DFT results

| Compound | System | Theory | Remark | Result |
|---|---|---|---|---|
| 2,2,6,6-tetramethyl-3,5-heptanedione (enol) adsorbed on Si0.5Ge0.5(100)-(2×1), with one H on each dimer atom | intact molecule, surface coverage 0.41 nm^-2 | RPBE-D3//r²SCAN+rVV10 | not checked against measurements; one random arrangement of the alloy; at best metastable, as a reacted form is lower in r2SCAN+rVV10 | adsorbate binding energy E<sub>b</sub> (more negative = stronger binding) -0.48 eV |
| pre-reactive complex for the protonolysis reaction TaI<sub>5</sub> + N<sub>2</sub>H<sub>4</sub> → Ta(NH<sub>2</sub>NH)I<sub>4</sub> + HI in the gas phase | total electron spin 0 | PW6B95-D3(BJ)//ωB97X-D3(BJ) | not checked against measurements | relative enthalpy at 298 K (vs. separated reactants) -112.9 kJ mol⁻¹ |
| elementary step CC(O)O* + * → CO<sub>2</sub>* + C* on Ir(111) | - | optB88-vdW//rev-vdW-DF2 | the same calculation in rev-vdW-DF2 missed its lab check | activation barrier relative to the adsorbed reactant 0.51 eV |
| F at an interstitial site in amorphous Ga-Zn oxide (Ga:Zn = 5:1 at. ratio) | site occupied as fluoride at defect charge -1, F shared by two Ga cations 1.98 and 2.06 Å away, electron chemical potential at the CBM, ½F<sub>2</sub> reference state | r2SCAN meta-GGA | a learned potential made the glass; not checked against measurements; one site in one model | E<sub>form</sub>, charge state -1 -3.25 eV |
| the gas-phase dissociative ionization e⁻ + GeF(NH2) → GeF + NH2⁺ + 2 e⁻ | - | B2GP-PLYP-D3(BJ)//ωB97X-D3(BJ) | not checked against measurements | minimum energy thermochemically required for the reaction at 0 K 14.95 eV |
| Mo at an Ti site in a-Ti<sub>42</sub>C<sub>17</sub>N<sub>41</sub> | site-averaged | r2SCAN meta-GGA | not checked against measurements; a learned potential made the glass; sites were chosen for an easy hop of the host's atom | E<sub>b</sub>(solute–V_Ti), neighbouring pair, positive for attraction 0.00 eV; jump barrier into an adjacent titanium vacancy 1.92 eV; difference in vacancy-mediated diffusion activation energy from Ti self-diffusion, taken as barrier difference less vacancy binding energy 0.51 eV |
| Ru(0001) (clean) vs. a-HfO<sub>2</sub> (6.7 OH nm⁻²) | initial uptake of tetrakis(dimethylamido)hafnium after the inhibitor chlorotrimethylsilane (100 Pa; a layer with a one-molecule gap in each cell wherever it stays), precursor partial pressure 10 Pa | transition-state theory on rev-vdW-DF2//r²SCAN+rVV10 (no better than guessing on published processes) | this method missed its lab check on sticking probabilities; first steps on ideal surfaces, not a film's selectivity; one patch of a glass that a learned potential made; this approach missed its lab check on selectivity; uptake on HfO2 is rough; uptake on Ru(0001) may be too high | log10 of the Ru(0001)/HfO<sub>2</sub> uptake rate ratio at 150 °C 0.0; log10 of the Ru(0001)/HfO<sub>2</sub> uptake rate ratio at 250 °C 0.0 |
| reaction Ru(dmbd)* → Ru(CH3C(CH)C(CH2)CH3)* + H* on Ru(10-15) | dmbd: 2,3-dimethylbutadiene | harmonic transition-state theory on optB88-vdW//rev-vdW-DF2 | the same calculation in rev-vdW-DF2 missed its lab check on barriers | log10 k<sub>fwd</sub> (s⁻¹) at 200 °C 6.6; log10 k<sub>fwd</sub> (s⁻¹) at 300 °C 7.8; log10 k<sub>fwd</sub> (s⁻¹) at 400 °C 8.7; log10 k<sub>b</sub> (s⁻¹ per site, unit coverages) at 300 °C 5.7 |